β-Si3N4(0001) with a mixed termination of 6.0 OH nm⁻² and 6.0 NH nm⁻², etch step (*N)2(*NH)SiF + HF(g) + HF(g) → (*N)(*NH)SiF2 + *NH + HF(g) (HF breaking the Si-N back bond (to *N), with a second HF as the proton's relay), computational cell spanning 1.50 nm² in the surface plane | transition-state theory on r2SCAN+rVV10 (remark: this method missed its lab check on barriers; the surface is metastable, as it has a lower form) | log base 10 of the per-second reaction rate constant of the adsorbed species at 25 °C -5.1 | log base 10 of the per-second reaction rate constant of the adsorbed species at 250 °C 2.2 | log base 10 of the per-second reaction rate constant of the adsorbed species at 600 °C 6.0
clean Si(001)-2×1, calculated in a cell of four dimers, reaction Ge2H6(g) → GeH3* + GeH3* (dissociative adsorption; the two halves go to facing atoms of two dimer rows) at whichever two nearby dimer atoms give the lowest path (bare Si and bare Si), cell cross-section 1.18 nm² parallel to the surface | transition-state theory on HSE06-D3(BJ)//r2SCAN+rVV10 (remark: r2SCAN+rVV10 missed its lab check on barriers; a spin crossing wasn't calculated; a state with two lone dangling bonds may have a lower, spin-polarized form) | log10[k(800 °C)/s⁻¹], starting from the adsorbed state 10.0 | log10[k(1000 °C)/s⁻¹], starting from the adsorbed state 10.4
otherwise clean GaN(11-20) surface, reaction CH3* + H* → CH4(g) (recombinative desorption) at two bonded surface atoms (Ga-CH3 and N-H), cell cross-section 1.14 nm² parallel to the surface | transition-state theory on RPBE//r2SCAN+rVV10 (remark: r2SCAN+rVV10 missed its lab check on barriers) | log10 of the rate coefficient for crossing the barrier, in s⁻¹, at 700 °C 3.0 | log10 of the rate coefficient for crossing the barrier, in s⁻¹, at 900 °C 4.7 | log10 of the rate coefficient for crossing the barrier, in s⁻¹, at 1100 °C 5.9
silanol-terminated SiO2(101) in the α-cristobalite structure, αOH = 4.9 OH/nm² (single silanols only), reaction O-SiMe3* + O3 → O-SiMe2(CH2-OOOH)* (oxidant's insertion; following O-H* + SiMe3(NMe2) → O-SiMe3* + HNMe2; the grafted Si is bonded to one O of the surface), cell cross-section 1.63 nm² parallel to the surface | transition-state theory on rev-vdW-DF2//r2SCAN+rVV10 (remark: not checked against measurements; a spin crossing wasn't calculated; one determinant describes ozone poorly) | log10[k(300 °C)/s⁻¹], starting from the adsorbed state 6.8 | log10[k(400 °C)/s⁻¹], starting from the adsorbed state 7.6
amorphous InGaZnO4 with 6.9 OH groups per square nanometer, reaction O-SiH2(NEt2)* + H2O → O-SiH2(OH)* + HNEt2 (co-reactant's ligand exchange; following O-H* + SiH2(NEt2)2 → O-SiH2(NEt2)* + HNEt2; the grafted Si is bonded to one O of the surface), cell cross-section 1.16 nm² parallel to the surface | transition-state theory on HSE06-D3(BJ)//r2SCAN+rVV10 (remark: r2SCAN+rVV10 missed its lab check on barriers; a lower path may exist; one patch of a glass that a learned potential made) | log10[k(300 °C)/s⁻¹], starting from the adsorbed state 3.6 | log10[k(400 °C)/s⁻¹], starting from the adsorbed state 4.8
otherwise Cl-covered Si(001)-2×1, reaction Cl* + H* → HCl(g) (recombinative desorption) at the two atoms of one dimer (Si-Cl and Ge-H), 2.36 nm² cell | transition-state theory on HSE06-D3(BJ)//r2SCAN+rVV10 (remark: r2SCAN+rVV10 missed its lab check on barriers; the products lie above the transition state) | log10 of the rate coefficient for crossing the barrier, in s⁻¹, at 400 °C -2.3 | log10 of the rate coefficient for crossing the barrier, in s⁻¹, at 600 °C 1.3 | log10 of the rate coefficient for crossing the barrier, in s⁻¹, at 800 °C 3.5 | log10 of the rate coefficient for crossing the barrier, in s⁻¹, at 1000 °C 5.1
Ge(001)-2×1:H with one As substituent at the partner site of the first atom's dimer, reaction H* + H* → H2(g) (recombinative desorption) at neighbouring atoms of two dimers in one row (Ge-H and Ge-H), H-free As, 2.56 nm² cell | transition-state theory on RPBE//r2SCAN+rVV10 (remark: r2SCAN+rVV10 missed its lab check on barriers) | log10 of the rate coefficient for crossing the barrier, in s⁻¹, at 300 °C 1.4 | log10 of the rate coefficient for crossing the barrier, in s⁻¹, at 400 °C 3.2 | log10 of the rate coefficient for crossing the barrier, in s⁻¹, at 500 °C 4.5
Ir(111) surface, no adsorbates or surface termination groups, reaction Me* → CH2* + H* (ligand's decomposition on a metal; following CH4 → Me* + H), cell cross-section 1.02 nm² parallel to the surface | transition-state theory on rev-vdW-DF2//r2SCAN+rVV10 | log10 of the rate coefficient for crossing the barrier, in s⁻¹, at 100 °C 8.3 | log10 of the rate coefficient for crossing the barrier, in s⁻¹, at 200 °C 9.1 | log10 of the rate coefficient for crossing the barrier, in s⁻¹, at 300 °C 9.6 | log10 of the rate coefficient for crossing the barrier, in s⁻¹, at 400 °C 10.0
H-passivated Al0.25Ga0.75N(0001), reaction H* + H* → H2(g) (recombinative desorption) at two neighbouring top atoms (Ga-H and Ga-H), H on 3 of every 4 surface atoms, 1.04 nm² slab cell | transition-state theory on RPBE//r2SCAN+rVV10 (remark: r2SCAN+rVV10 missed its lab check on barriers; one random arrangement of the alloy) | log10 of the rate coefficient for crossing the barrier, in s⁻¹, at 700 °C 2.6 | log10 of the rate coefficient for crossing the barrier, in s⁻¹, at 900 °C 4.6 | log10 of the rate coefficient for crossing the barrier, in s⁻¹, at 1100 °C 6.1
otherwise H-covered Ge(001)-2×1 at ε∥ = −3.0%, reaction Cl* + H* → HCl(g) (recombinative desorption) at the two atoms of one dimer (Ge-Cl and Ge-H), cell cross-section 2.41 nm² parallel to the surface | transition-state theory on r2SCAN+rVV10 (remark: this method missed its lab check on barriers; the products lie above the transition state) | log10 of the rate coefficient for crossing the barrier, in s⁻¹, at 300 °C -2.2 | log10 of the rate coefficient for crossing the barrier, in s⁻¹, at 400 °C 0.1 | log10 of the rate coefficient for crossing the barrier, in s⁻¹, at 500 °C 1.8
otherwise clean GaAs(001)-c(4×4)α, reaction H* + H* → H2(g) (recombinative desorption) at the two atoms of one dimer (Ga-H and As-H), middle dimer of the dimer group, 1.28 nm² slab cell | transition-state theory on RPBE//r2SCAN+rVV10 (remark: r2SCAN+rVV10 missed its lab check on barriers; the surface rearranged as it relaxed) | log10 of the rate coefficient for crossing the barrier, in s⁻¹, at 400 °C 4.6 | log10 of the rate coefficient for crossing the barrier, in s⁻¹, at 550 °C 6.2 | log10 of the rate coefficient for crossing the barrier, in s⁻¹, at 700 °C 7.2
2×1-reconstructed clean Si(001), reaction S (adatom) + Si (top layer) → S (top layer) + Si (adatom) (an adatom's exchange into the top layer), cell cross-section 2.36 nm² parallel to the surface | transition-state theory on rev-vdW-DF2//r2SCAN+rVV10 (remark: not checked against measurements; a bare dimer is flat rather than buckled in some state; its electronic state is in doubt) | log10 of the rate coefficient for crossing the barrier, in s⁻¹, at 400 °C 0.5 | log10 of the rate coefficient for crossing the barrier, in s⁻¹, at 600 °C 3.4 | log10 of the rate coefficient for crossing the barrier, in s⁻¹, at 800 °C 5.2 | log10 of the rate coefficient for crossing the barrier, in s⁻¹, at 1000 °C 6.5
otherwise H-covered Si0.75Ge0.25(001)-2×1, strained to the lattice of Si (−1.0%), reaction SiHCl3(g) → SiHCl2* + Cl* (dissociative adsorption) at the two atoms of one dimer (bare Si and bare Si), 2.36 nm² cell | transition-state theory on HSE06-D3(BJ)//r2SCAN+rVV10 (remark: r2SCAN+rVV10 missed its lab check on barriers; one random arrangement of the alloy) | log10[k(800 °C)/s⁻¹], starting from the adsorbed state 11.1 | log10[k(1000 °C)/s⁻¹], starting from the adsorbed state 11.2
hydroxylated α-Al2O3 substrate, (0001) face, bridging OH site density 15.3 nm⁻², reaction O-AlMe(OiPr)* + O3 → O-Al(OiPr)(OOOMe)* (oxidant's insertion; following O-H* + AlMe2(OiPr) → O-AlMe(OiPr)* + CH4; the grafted Al is bonded to one O and one OH of the surface), cell cross-section 1.37 nm² parallel to the surface | transition-state theory on rev-vdW-DF2//r2SCAN+rVV10 (remark: not checked against measurements; a barrierless path may exist; a higher saddle may lie on the way; a lower path may exist; its electronic state is in doubt; one determinant describes ozone poorly; the saddle covers only a later part of the step; the saddle may be that of another motion) | log k (base 10, s⁻¹) relative to the beginning of the reaction pathway, T = 100 °C 11.2 | log k (base 10, s⁻¹) relative to the beginning of the reaction pathway, T = 200 °C 11.5 | log k (base 10, s⁻¹) relative to the beginning of the reaction pathway, T = 300 °C 11.6 | log k (base 10, s⁻¹) relative to the beginning of the reaction pathway, T = 400 °C 11.7
bare (-111) surface of monoclinic HfO2, ligand transfer O* + TiF4 → O-TiF3* + F*, which hands F to a top Hf atom (originally bonded to 6 O), simulation cell with a 1.31 nm² cross-section parallel to the surface | transition-state theory on rev-vdW-DF2//r2SCAN+rVV10 (remark: not checked against measurements; a higher saddle may lie on the way; the barrier may be largely the molecule's release from another site) | log10 of the kinetic constant in s⁻¹ for the adsorbed molecule passing over the barrier at 150 °C 11.0 | log10 of the kinetic constant in s⁻¹ for the adsorbed molecule passing over the barrier at 250 °C 11.5 | log10 of the kinetic constant in s⁻¹ for the adsorbed molecule passing over the barrier at 350 °C 11.9
fluorinated β-Ga2O3(010) with 11.6 F/nm², ligand transfer F* + AlH(CH3)2 → H* + AlF(CH3)2, which hands H to a top Ga atom (originally bonded to 3 F and 2 O), simulation cell with a 1.37 nm² cross-section parallel to the surface | transition-state theory on RPBE//r2SCAN+rVV10 (remark: r2SCAN+rVV10 missed its lab check on barriers; a lower path may exist; the products lie above the transition state; the surface is metastable, as it has a lower form) | log10 of the kinetic constant in s⁻¹ for the adsorbed molecule passing over the barrier at 150 °C 8.3 | log10 of the kinetic constant in s⁻¹ for the adsorbed molecule passing over the barrier at 250 °C 9.2 | log10 of the kinetic constant in s⁻¹ for the adsorbed molecule passing over the barrier at 350 °C 9.8